DFT (r2SCAN) run on Mo6SnSi (P4/mmm, #123) finished: formation energy from the elements = 0.12 eV/atom
SevenNet-l3i5 (machine-learned potential) run on Sc4TaP5 (Immm, #71) finished: formation energy from the elements = -1.34 eV/atom
BEEF-vdW run on Co3CuO (Pm-3m, #221) finished: formation energy from the elements = -0.01 eV/atom
PET-OMat-S (machine-learned potential) run on Zr2TaTe6 (C2/m, #12) (remark: doubtful: it includes the strain energy of another functional's geometry) finished: formation energy from the elements = -0.70 eV/atom
PET-OMat-S (machine-learned potential) run on NbNi2Ag3Al2 (P3m1, #156) finished: formation energy from the elements = -0.02 eV/atom
DFT (r2SCAN) run on HfPtGe (P63mc) finished: formation energy from the elements = -0.97 eV/atom
PET-MAD-S 1.6 (machine-learned potential) run on RaAg2SiSe4 (I222, #23) (remark: doubtful: it relaxed to a cell whose proportions differ from the given one's by over 8%) finished: formation energy from the elements = -0.90 eV/atom
DFT (r2SCAN) run on TaGeNi12Ga2 (I4/mmm, #139) finished: formation energy from the elements = -0.29 eV/atom
hybrid DFT (HSE06) run on EuPt4Ag (F-43m, #216) (remark: not the ground state) finished: formation energy from the elements = -0.60 eV/atom
SevenNet-l3i5+D3(BJ) (machine-learned potential) run on InSbSe3 (Cmc2_1, #36) finished: formation energy from the elements = -0.37 eV/atom
hybrid DFT (HSE06) run on MgCdZnSe3 (P6_3mc, #186) finished: formation energy from the elements = -0.99 eV/atom
DFT (r2SCAN) run on CaPtGa6 (P4/mmm, #123) finished: formation energy from the elements = -0.52 eV/atom
r2SCAN+rVV10 run on Ni2CuAuS8 (C2/m, #12) finished: formation energy from the elements = -0.28 eV/atom
DFT (PBEsol) run on NpCuSbO (P4/nmm, #129) finished: formation energy from the elements = -1.22 eV/atom
RPA@r2SCAN run on CoInSn (F-43m) finished: formation energy from the elements = 0.00 eV/atom
SCAN run on SrCaPt6Ga4 (P6/mmm, #191) (remark: doubtful: it includes the strain energy of another functional's geometry) finished: formation energy from the elements = -1.02 eV/atom
SCAN run on In4N3P (Cc) (remark: doubtful: it includes the strain energy of another functional's geometry) finished: formation energy from the elements = -0.03 eV/atom
rVV10 run on C4Cl3CoO4Ge (R3, #146) finished: formation energy from the elements = -0.89 eV/atom
SevenNet-l3i5 (machine-learned potential) run on NbMn8Fe3 (P3m1) finished: formation energy from the elements = 0.00 eV/atom
DFT (PBEsol) run on Mn5Co3Ni6 (Cm) (remark: doubtful) finished: formation energy from the elements = 0.01 eV/atom
hybrid DFT (HSE06) run on Sr3Li2Zn2Sb4 (P-3m1) (remark: doubtful: it includes the strain energy of another functional's geometry) finished: formation energy from the elements = -0.84 eV/atom
DFT (PBEsol) run on MnPdPt2Ni2 (P2/m) finished: formation energy from the elements = -0.11 eV/atom
DFT (r2SCAN) run on TaNbRu3Co3 (P-4m2, #115) finished: formation energy from the elements = -0.10 eV/atom
RPA@PBEsol run on Sc4InGaN2 (P-6m2, #187) (remark: doubtful: it includes the strain energy of another functional's geometry) finished: formation energy from the elements = -1.25 eV/atom